First-principles data

With r²SCAN+rVV10, we obtain for a freestanding ZrO<sub>2</sub> membrane with (001) faces and 4 cation layers, derived from the tetragonal P42/nmc polymorph (indexed on a 3.6 × 3.6 × 5.2 Å cell, bare) (remark: not checked against measurements) an average bond length in cation layer 1 from the surface (averaged over both surfaces) of 2.050 Å and an average bond length in cation layer 2 from the surface (averaged over both surfaces) of 2.105 Å.
With r²SCAN+rVV10, we obtain for a free-standing (100) slab of polar orthorhombic (Pca21) HfO<sub>2</sub> with 6 cation layers (polar axis c, with 1 × (O added as a peroxide) on each face per 25 Å² cell) (remark: not checked against measurements) an average bond length in cation layer 1 from the surface (averaged over both surfaces) of 2.096 Å, an average bond length in cation layer 2 from the surface (averaged over both surfaces) of 2.117 Å and an average bond length in cation layer 3 from the surface (averaged over both surfaces) of 2.123 Å.
With r²SCAN+rVV10, we obtain for a substrate-free Hf<sub>0.5</sub>Zr<sub>0.5</sub>O<sub>2</sub> film 5 cation layers thick, cut parallel to the (111) plane of the monoclinic P21/c crystal (Hf and Zr in alternate planes, with 2 H2O taken up on each face per 49 Å² cell) (remark: not checked against measurements; sensitive to the arrangement of H) an avg. bond length (cation layer no. 1 from the higher-vacuum-level surface) of 2.132 Å, an avg. bond length (cation layer no. 2 from the higher-vacuum-level surface) of 2.129 Å, an avg. bond length (cation layer no. 3 from the higher-vacuum-level surface) of 2.133 Å, an avg. bond length (cation layer no. 4 from the higher-vacuum-level surface) of 2.130 Å and an avg. bond length (cation layer no. 5 from the higher-vacuum-level surface) of 2.129 Å.